DFT results

Calculations on a nanosheet of Hg2GeO4 (space group Fddd, No. 70) (2 layers) with HSE06@PBE yield an E_vac − E_CBM of 4.27 eV.
With PBE, we obtain for the (10-10) surface plane of GaAl5N6 (space group P31m, No. 157) (4.7 Å film) an E_vac − E_CBM of 3.50 eV.
Calculations on the (100) surface plane of orthorhombic ZnSiN2 (space group Pna2_1, No. 33) (7.9 Å film) with PBEsol yield an E_vac − E_CBM of 3.57 eV.
With PBE+rVV10L, we obtain for a nanosheet of Hf2ZrS6 (space group C2/m, No. 12) (2 layers) an E_vac − E_CBM of 5.30 eV.
With LDA, we obtain for the (11-20) surface plane of AlN (9.3 Å film) an E_vac − E_CBM of 2.79 eV. Experimentally, AlN (wurtzite, P63mc) has an electron affinity of 1.9 eV (298 K).
Calculations on a film, in (11-20) orientation, of GaP (about 8 Å thick, with N for the outermost P) with PBE+D3 yield an E_vac − E_CBM of 4.31 eV.
With PBE, we obtain for the (11-20) surface plane of MgZnO2 (space group P3m1, No. 156) (4.9 Å film) an E_vac − E_CBM of 3.14 eV.
With PBEsol, we obtain for the (11-20) surface plane of CdSiAs2 (space group R3m, No. 160) (4.1 Å film) an E_vac − E_CBM of 4.35 eV. Experiment gives CdSiAs2 (chalcopyrite, I-42d) an electron affinity of 3.85 eV.
Calculations on a nanosheet of alpha-Bi2Se3 (2 layers) with PBEsol+D3(BJ) yield an E_vac − E_CBM of 4.96 eV.
Calculations on the (010) surface of BiSb3Se2Te4 (space group Cm) (4.2 Å film) with PBE yield an E_vac − E_CBM of 3.57 eV.
Calculations on a nanosheet of SnO (space group Pmn2_1, No. 31) (1 layer) with optB88-vdW yield an E_vac − E_CBM of 2.96 eV. As measured, SnO (P4/nmm) has an electron affinity of 3.8 eV (printed film about 4 nm thick, UPS).
Calculations on a nanosheet of MoSeTe (space group P6_3mc, No. 186) (2 layers) with LDA (remark: doubtful) yield an E_vac − E_CBM of 3.63 eV.
With PBEsol, we obtain for a nanosheet of ScAgP2S6 (space group P-31c, No. 163) (2 layers) an E_vac − E_CBM of 4.22 eV.
With HSE06@PBE, we obtain for a sheet of MgSn5O6 (space group Pm) (2 layers) (remark: doubtful) an E_vac − E_CBM of 2.74 eV.
Calculations on the (010) surface plane of Ge2STe (space group Cm, No. 8) (4.0 Å film) with PBE yield an E_vac − E_CBM of 3.95 eV.
With PBE, we obtain for the (0001) surface plane of β-Sn3N4 (space group P6_3/m, No. 176) (8.6 Å film) an E_vac − E_CBM of 5.76 eV.